DFT results

crystal; symmetry; theory; result
Zr2NbAl; Cmcm; r²SCAN; "permittivity at 633 nm (ε1) 2.7; permittivity at 633 nm (ε2) 23"
Zn4P6N12Se; I-43m; r²SCAN; distance to the next valence band 0.00 eV